Computed values

| Formula | Symmetry | System | Functional | Remark | Result |
|---|---|---|---|---|---|
| reaction dmap* → CH3N(CH2)CH2CH(CH3)O* + H* on Al/Cu-terminated θ-CuAl2(101) | - | dmap: 1-dimethylamino-2-propoxide | RPBE//rev-vdW-DF2 | not checked against measurements; the surface itself rearranges | ΔE_rxn (species adsorbed separately) 0.57 eV |
| corundum (Al2O3) | - | Ca substitutional on Al adjacent to a Cu interstitial defect, charge +2, spin 1, about C1 symmetry, nucleus: O with 1 Cu at 1.87 Å, 3 Al at 1.88 to 2.10 Å and 1 Ca at 2.33 Å, 1.87 Å from the atom with the most spin | HSE06 hybrid DFT | - | spin-up minus spin-down p occupation in the atom's PAW sphere 0.167 electrons |
| an extra Zr atom in amorphous Ru50Zr50 | - | relaxed from the largest voids, mean over sites | RPBE on r2SCAN geometries | not checked against measurements; a learned potential made the glass; other atoms move most in some hops | solution energy at the saddle point of the lowest-barrier hop, relative to bulk Zr 1.11 eV |
| chd adsorbed on Rh(111) precovered with 1.3 hfac per nm² | - | 1.57 nm² cell, chd: 1,3-cyclohexadiene, hfac: hexafluoroacetylacetonate | r2SCAN+rVV10//rev-vdW-DF2 | the same calculation in rev-vdW-DF2 missed its lab check on clean surfaces; the slab's lower magnetic state isn't used; the clean surface's cell may differ in width | coverage-induced change in adsorption energy from the clean surface (positive if weaker) -0.22 eV |
| β-Ga2O3 | C2/m | Hf on Ga's site next to Mg on Ga's site, in its lowest form at each charge | HSE06 hybrid DFT | not checked against measurements | formation energy change ΔE_form of the defect in charge state 0 for a -1.5% hydrostatic change in cell volume 181 meV; formation energy change ΔE_form of the defect in charge state 0 for a +1.5% hydrostatic change in cell volume -179 meV; change in defect formation energy at -2% biaxial strain in the (001) plane for charge state 0 325 meV; change in defect formation energy at +2% biaxial strain in the (001) plane for charge state 0 -342 meV; formation energy relative to the unstrained crystal at -1% strain under [100] uniaxial stress, defect charge 0 42 meV; formation energy relative to the unstrained crystal at +1% strain under [100] uniaxial stress, defect charge 0 -40 meV |
| aqueous-phase Si–N bond breaking by HF in silicon nitride modeled by the SiF3-NHSiH3 cluster | - | 2 additional explicit water molecules, 1 M etchant, associative mechanism | ωB97M-V/SMD//B3LYP-D4 | this method missed its lab check | E_el(reactant complex) − E_el(separated reactants) -22.7 kJ mol⁻¹; TS1 electronic energy relative to infinitely separated reactants (Si-F bond forming, H transferring) -24.1 kJ mol⁻¹; electronic energy of adduct IM1 with respect to the separated reactants -53.7 kJ mol⁻¹; TS2 electronic energy (H transfer, vs. free reactants) -49.0 kJ mol⁻¹; E_el(INT2, adduct) − E_el(separated reactants) -84.3 kJ mol⁻¹; E_el(TS3, Si–O forming) − E_el(separated reactants) -78.9 kJ mol⁻¹ |
| gas-phase dissociative ionization e⁻ + S(NHMe)(NEtMe) → S(NEtMe) + NHMe⁺ (rearranged) + 2 e⁻ | - | - | r2SCAN-D4//ωB97X-D3(BJ) | not checked against measurements | E_th (thermochemical, 0 K) 8.18 eV |
| Mo | Im-3m | (100) cleavage through a layer of substitutional Li on Mo sites, 1 Li per 4 primitive in-plane unit cells (planar density 2.52 × 10¹⁴ cm⁻²), electrically neutral cell, fracture plane between layers initially 1.58 Å apart | r2SCAN+rVV10 on r2SCAN geometries | not checked against measurements; r2SCAN probably overstates the clean faces' magnetism | energy per unit cross-sectional area to cleave into two relaxed surfaces 6.40 J m-2 |
| a Ge dangling bond (backed by two Si and one Ge) near the interface of SiO2 on relaxed Si0.5Ge0.5(001) | - | 0.5 Å into the Si0.5Ge0.5 from interface 2, total charge +1, reaction: Ge-H → bare Ge + H in a nearby bond | HISS | one path at one site in one model; the products have a lower arrangement; the same calculation in HSE06 missed its lab check | E_fin relative to the neutral passivated site and a separate hole at the Si0.5Ge0.5 VBM 1.89 eV |
| beta-Si3N4 (0001) (clean surface) | - | Si atom (in C2H8NSi; bonded to 2 H and N, and to N of the surface) of reacted SiH3(NMe2) (split into C2H8NSi (on N and Si) and H (on Si)), areal coverage of 0.67 per square nanometer | r2SCAN ΔSCF on r2SCAN+rVV10 geometries | not checked against measurements; the surface is metastable, as it has a lower form; other products may be lower | core-level Si 2p3/2 binding-energy shift (relative to Si bonded to 3 H and N in gaseous SiH3(NMe2)) 0.73 eV; initial-state part of the Si 2p3/2 shift (relative to Si bonded to 3 H and N in gaseous SiH3(NMe2)) 2.15 eV; final-state (screening) part of the Si 2p3/2 shift (relative to Si bonded to 3 H and N in gaseous SiH3(NMe2)) -1.42 eV |
| AlNi | Pm-3m | (110) cleavage through a layer of substitutional Al on Ni sites, 1 Al per 4 primitive cells of the plane (2.16 nm⁻²), neutral simulation cell, cut across the 2.02 Å gap between planes, mixed Ni/Al outer layer on both faces | r2SCAN+rVV10 on r2SCAN geometries | not checked against measurements | change in work of separation per Al solute atom vs. the undoped crystal, without surface relaxation -0.92 eV; critical stress σ_c for rigid cleavage, estimated at the r²SCAN peak-stress opening 27.6 GPa; estimated change in peak cohesive stress (σ_max − σ_max,pure)/σ_max,pure at the r2SCAN peak-traction opening -5.0 % |
| amorphous In-Ga-Zn oxide (In:Ga:Zn = 1:4:1) | - | O atom (bonded to 1 In and 2 Ga at 1.83 to 2.20 Å), defect-free, quenched sample 6 | HSE06 on r2SCAN geometries | such values missed their lab check; a learned potential made the glass | ¹⁷O quadrupolar coupling constant C_Q 5.48 MHz |